DFT results

1. PdCoTi2 in P4/mmm, (110) slab, 4.0-Å-thick slab: r2SCAN+rVV10 (remark: doubtful) surface energy 2.12 J/m2